First-principles data

| crystal | system | method | remark | result |
|---|---|---|---|---|
| amorphous In2O3 | In atom (bonded to 6 O at 2.10 to 2.52 Å), defect-free, quenched sample 1 | r2SCAN with semicore states | such values missed their lab check, which had only other elements; a learned potential made the glass | quadrupole coupling C_Q of ¹¹⁵In 295 MHz |
| amorphous InGaZnO4 | In atom (bonded to 6 O at 2.12 to 2.59 Å), defect-free, quenched sample 7 | r²SCAN | such values missed their lab check, which had only other elements; a learned potential made the glass | quadrupole coupling C_Q of ¹¹⁵In -187 MHz; field-gradient asymmetry η 0.78 |
| amorphous In-Ga-Zn oxide (In:Ga:Zn = 3:1:1) | In atom (bonded to 4 O; 3.79 Å from the defect) at interstitial H (charge -1; as a hydroxyl; nearest metals In at 2.6 Å, In at 2.6 Å, In at 3.2 Å, Ga at 3.3 Å and Zn at 3.7 Å) | LAK on r2SCAN geometries | such values missed their lab check, which had only other elements; a learned potential made the glass; metals trap two of the electrons, and in HSE06 such forms are almost never as stable as charge +1 | quadrupole coupling C_Q of ¹¹⁵In 197 MHz |
| indium gallium oxide (amorphous, 3 In per 1 Ga) | In atom (bonded to 4 O; to 5 O without the defect; 2.17 Å from the defect) at an O vacancy holding one H (charge -1; as H on metal; the missing O was bonded to 4 In; nearest metals Ga at 1.6 Å, In at 2.2 Å, In at 2.3 Å, In at 2.6 Å and In at 3.7 Å) | LAK on r2SCAN geometries | such values missed their lab check, which had only other elements; a learned potential made the glass; it may ionize in a larger cell; metals trap two of the electrons, and in HSE06 such forms are almost never as stable as charge +1 | quadrupole coupling C_Q of ¹¹⁵In 329 MHz |
| indium zinc oxide (amorphous, 2 In per 1 Zn) | In atom (neighbours O at 2.07, 2.11, 2.13, 2.21, 2.24 and 2.35 Å; nearest metal Zn at 3.06 Å; 2.6 Å from the defect) at interstitial H (charge +1; as a hydroxyl; nearest metals Zn at 2.3 Å, In at 2.6 Å, In at 2.6 Å, Zn at 2.6 Å and In at 2.9 Å) | r²SCAN | such values missed their lab check, which had only other elements; a learned potential made the glass | quadrupole coupling C_Q of ¹¹⁵In 211 MHz; field-gradient asymmetry η 0.63 |
| amorphous InGaZnO_x (In/Ga/Zn molar ratio 5/1/6) | In atom (bonded to 4 O at 2.03 to 2.10 Å), pristine, quenched model 4 | r2SCAN with semicore states | such values missed their lab check, which had only other elements; a learned potential made the glass | quadrupole coupling C_Q of ¹¹⁵In 211 MHz |
| amorphous InGaZnO_x (In/Ga/Zn molar ratio 2/1/1) | In atom (bonded to 5 O; 3.61 Å from the defect) at an O vacancy (charge 0; the missing O was bonded to 4 In; nearest metals In at 1.7 Å, In at 1.9 Å, In at 2.4 Å, In at 2.7 Å and In at 3.6 Å) | HSE06 on r2SCAN geometries | such values missed their lab check, which had only other elements; a learned potential made the glass | quadrupole coupling C_Q of ¹¹⁵In 173 MHz |
| amorphous InGaZnO_x (In/Ga/Zn molar ratio 10/1/1) | In atom (bonded to 6 O; 2.65 Å from the defect) at interstitial H (charge -1; as a hydroxyl; nearest metals In at 2.4 Å, In at 2.5 Å, In at 2.6 Å, In at 2.9 Å and In at 3.1 Å) | LAK on r2SCAN geometries | such values missed their lab check, which had only other elements; a learned potential made the glass; it may ionize in a larger cell; metals trap two of the electrons, and in HSE06 such forms are almost never as stable as charge +1 | quadrupole coupling C_Q of ¹¹⁵In 176 MHz |
| amorphous InGaZnO_x (In/Ga/Zn molar ratio 2/1/2) | In atom (bonded to 6 O at 2.13 to 2.46 Å), pristine, quenched model 1 | r²SCAN | such values missed their lab check, which had only other elements; a learned potential made the glass | quadrupole coupling C_Q of ¹¹⁵In 120 MHz; field-gradient asymmetry η 0.88 |
| amorphous InGaZnO_x (In/Ga/Zn molar ratio 4/2/3) | In atom (bonded to 5 O; 2.68 Å from the defect) at an O vacancy holding two H (charge +2; as one H on metal and a hydroxyl; the missing O was bonded to 4 In; nearest metals In at 2.1 Å, In at 2.3 Å, In at 2.6 Å, In at 2.6 Å and In at 3.3 Å) | HSE06 on r2SCAN geometries | such values missed their lab check, which had only other elements; a learned potential made the glass; the sign means little, as η is near 1 | quadrupole coupling C_Q of ¹¹⁵In -338 MHz |
| indium gallium oxide (amorphous, 1 In per 1 Ga) | In atom (bonded to 5 O and 1 H; to 5 O without the defect; 1.99 Å from the defect) at an O vacancy holding one H (charge +1; as H on metal; the missing O was bonded to 3 In; nearest metals In at 2.0 Å, In at 2.2 Å, In at 2.5 Å, Ga at 3.4 Å and In at 3.4 Å) | r²SCAN | such values missed their lab check, which had only other elements; a learned potential made the glass | quadrupole coupling C_Q of ¹¹⁵In -352 MHz; field-gradient asymmetry η 0.78 |